hydrogen-terminated Si(110) surface, reaction BCl3(g) + H* → BCl2* + HCl(g) (exchange with a surface group; the two bonds swap partners) at a surface Si atom, 1.25 nm² surface cell by rev-vdW-DF2//r²SCAN+rVV10 (remark: not checked against measurements) -> pre-reaction adsorption energy, negative when bound -0.28 eV, ΔE$_{rxn}$ from the separated reactants to the separated products 0.79 eV, reaction energy from separated reactants to adsorbed products, before desorption 0.63 eV, desorption energy of the gas-phase product 0.15 eV
NH$_2$/NH-terminated β-Si$_3$N$_4$(0001) (6.0 NH$_2$ nm⁻², 6.0 NH nm⁻²), band of the antisymmetric Si-N stretch of N bonded to Hf and two Si (one mode per cell) at the reacting site before the step N-HfCl3* + NH3 → N-HfCl2(NH2)* + HCl (earlier: HfCl4 binds at N-H and loses Cl as HCl), cell area 1.5 nm² by rev-vdW-DF2 -> mean length of the bonds involved in the stretch 1.714 Å
Mo(C$_6$H$_6$)$_2$ adsorbed on bare θ-TaN(0001), ending in Ta, intact molecule, surface coverage 1.12 nm^-2 by vdW-DF2 (remark: the same calculation in r2SCAN+rVV10 missed its lab check; partly dissociated, with a bond stretched by over 18%; the surface is metastable, as it has a lower form) -> binding energy to the surface (negative if bound) -1.90 eV
OH-terminated amorphous InGaZnO$_4$ (6.9 OH/nm²), reaction O-H* + O-MoO2Cl* → (O)2MoO2* + HCl (later ligand exchange; following O-H* + MoO2Cl2 → O-MoO2Cl* + HCl; the grafted Mo is bonded to one O and one OH of the surface), 1.16 nm² surface cell by RPBE//r²SCAN+rVV10 (remark: not checked against measurements; one patch of a glass that a learned potential made) -> net reaction energy to the desorbed, separated products 0.19 eV, energy change of reaction up to the adsorbed products 0.23 eV, desorption energy of the gas-phase product -0.04 eV